triclinic Mn2 O11 Si4 in P-1
functional: r2SCAN+U
incompressibility: 87 GPa

Gd3Ni7B2 in P63/mmc
functional: r²SCAN
incompressibility: 143 GPa

hexagonal lithium holmium germanide LiHoGe in P-62m
functional: r²SCAN
incompressibility: 66 GPa

Mg3Ni2Si4 in C2/m
functional: r²SCAN
incompressibility: 98 GPa

orthorhombic gold aluminum sulfide AuAlS2 in Pccm
functional: r2SCAN+rVV10
incompressibility: 30 GPa

triclinic As4 Bi6 Mg1 O20 in P-1
functional: r²SCAN
incompressibility: 56 GPa

tetragonal intermetallic HfZnGa6 in P4/mmm
functional: r²SCAN
incompressibility: 89 GPa

orthorhombic titanium tantalum boride Ti2TaB4 in Immm
functional: r²SCAN
incompressibility: 257 GPa

orthorhombic Ni1 S1 Sb1 in Pmn2_1
functional: r²SCAN
incompressibility: 94 GPa

tetragonal intermetallic NbZn2Al in P4/mmm
functional: r²SCAN
incompressibility: 137 GPa

orthorhombic intermetallic Sr3Ag2Sn3 in Cmcm
functional: r²SCAN
incompressibility: 43 GPa

monoclinic calcium niobium oxide CaNb2O6 in C2/m
functional: r²SCAN
incompressibility: 103 GPa

trigonal lithium samarium copper phosphide LiSmCu2P2 in P-3m1
functional: r²SCAN
incompressibility: 97 GPa

monoclinic calcium gold nitride Ca8Au2N3 in C2/m
functional: r²SCAN
incompressibility: 47 GPa

orthorhombic intermetallic Ca3Ni2Zn9 in Immm
functional: r²SCAN
incompressibility: 67 GPa

rhombohedral intermetallic Mg2PdZn3 in R-3m
functional: r²SCAN
incompressibility: 93 GPa

tetragonal titanium gallium antimonide Ti2GaSb3 in P-4m2
functional: r²SCAN
incompressibility: 98 GPa

orthorhombic intermetallic Sr3AgGa in Cmcm
functional: r2SCAN+rVV10
incompressibility: 25 GPa

monoclinic strontium calcium sulfide SrCa4S5 in C2/m
functional: r²SCAN
incompressibility: 59 GPa

tetragonal As1 Ge1 Rh2 Sr1 in I4mm
functional: r²SCAN
incompressibility: 77 GPa

monoclinic barium tantalum oxide Ba2Ta2O7 in C2/m
functional: r²SCAN
incompressibility: 54 GPa

Sr2Cu3ZnGe4 in P-4m2
functional: r²SCAN
incompressibility: 77 GPa

rhombohedral intermetallic CaLa2Pt9 in R-3m
functional: r²SCAN
incompressibility: 166 GPa

NiZnP in F-43m
functional: r²SCAN
incompressibility: 144 GPa